DFT results

When a surface Al atom (bonded to 3 O, and to F of the adsorbate; 0.5 Å above the adsorbate-free surface's top heavy atom) beside reacted MoF6 (split into F4Mo (on Al and O) and 2 × F (on Al)) on bare, unpassivated (0001) surface of the α polymorph of Al2O3 (coverage 0.73 per nm²) is calculated with r²SCAN ΔSCF on r²SCAN+rVV10 geometries (remark: its lab check passed, but had no case like this; other products may be lower), the EB(Al 2p3/2) − EB(substrate Al 2p3/2) is -0.25 eV, the Al 2p3/2 XPS shift due to initial-state effects, measured from the substrate's own peak is -0.79 eV and the ΔBE_final(Al 2p3/2) vs. substrate peak is 0.54 eV. We ran RPBE ΔSCF on r²SCAN+rVV10 geometries on a surface Al atom (bonded to 6 Ru and 3 Al, and to Ru of the adsorbate; 0.1 Å above the adsorbate-free surface's top heavy atom) beside intact adsorbed Ru(EtCp)2 on bare RuAl(110) surface (coverage 1.00 per nm²) (remark: its lab check passed, but had no case like this; partly dissociated, with a bond stretched by over 18%; at best metastable, as a reacted form is lower) and found that its EB(Al 2p3/2) − EB(substrate Al 2p3/2) is 0.27 eV. When a surface Al atom (bonded to 6 Ni and 2 Al, and to N of the adsorbate; 0.4 Å above the adsorbate-free surface's top heavy atom; one of 2 alike) beside intact adsorbed Zr(NMe2)4 on bare NiAl(110) (coverage 1.08 per nm²) is calculated with RPBE ΔSCF on r²SCAN+rVV10 geometries (remark: its lab check passed, but had no case like this), the EB(Al 2p3/2) − EB(substrate Al 2p3/2) is 0.20 eV.